First-principles data

We ran PBE+D3(BJ) on Ca6SiGeO2 (Imm2) (remark: doubtful: it includes the strain energy of another functional's geometry) and found that its mixing energy relative to Ca3GeO and Ca3SiO in the Imma structure is 0.361 meV atom⁻¹.